First-principles data

Q: What does B2GP-PLYP-D3(BJ)//ωB97X-D3(BJ) give for the gas-phase dissociative electron attachment e⁻ + RhCp(CO)(thf) → RhCp(CO)⁻ + THF (thf: tetrahydrofuran) (remark: not checked against measurements)?
A: The Eth (thermochemical, 0 K) is -0.53 eV.

Task: estimate the ωB97M-V//ωB97X-D3(BJ) result for the gas-phase dissociative electron attachment e⁻ + Co(CO)2(NO)(thf) → Co(CO)(NO)(thf)⁻ (as loosely held pieces) + CO (thf: tetrahydrofuran) (remark: not checked against measurements; spin-contaminated).
Answer: Eth (thermochemical, 0 K) 0.15 eV

Q: What does ωB97M-V//ωB97X-D3(BJ) give for the gas-phase ion-pair formation e⁻ + Pt(OH)(hfac) → Pt(hfac)⁺ + OH⁻ + e⁻ (hfac: hexafluoroacetylacetonato) (remark: not checked against measurements)?
A: The Eth (thermochemical, 0 K) is 9.89 eV.

Task: estimate the PBE0-D3(BJ)//ωB97X-D3(BJ) result for the gas-phase loss of neutral oxolane from NbF5(thf) on electron-impact ionization, giving NbF5⁺ and 2 outgoing electrons (thf: tetrahydrofuran) (remark: not checked against measurements).
Answer: Eth (thermochemical, 0 K) 14.21 eV

Task: estimate the PBE0-D3(BJ)//ωB97X-D3(BJ) result for the gas-phase dissociative ionization e⁻ + CoH(iPr-amd) → CoH + iPr-amd⁺ (rearranged) + 2 e⁻ (iPr-amd: N,N'-diisopropylacetamidinato) (remark: not checked against measurements).
Answer: Eth (thermochemical, 0 K) 9.15 eV

Q: What does B2GP-PLYP-D3(BJ)//ωB97X-D3(BJ) give for the gas-phase dissociative ionization e⁻ + ZnCl(NMe2) → ZnCl + NMe2⁺ (rearranged) + 2 e⁻ (remark: not checked against measurements)?
A: The Eth (thermochemical, 0 K) is 8.58 eV.

Q: What does CCSD(T)//ωB97X-D3(BJ) give for the gas-phase dissociative ionization e⁻ + SePhCl → SePh⁺ + Cl + 2 e⁻ (remark: not checked against measurements)?
A: The Eth (thermochemical, 0 K) is 10.78 eV.

Q: What does CCSD(T)//ωB97X-D3(BJ) give for the gas-phase dissociative electron attachment e⁻ + VH(NHMe)3 → VH(NHMe)2 + NHMe⁻ (remark: not checked against measurements; some of this molecule's thresholds have a large triples correction)?
A: The Eth (thermochemical, 0 K) is 2.96 eV.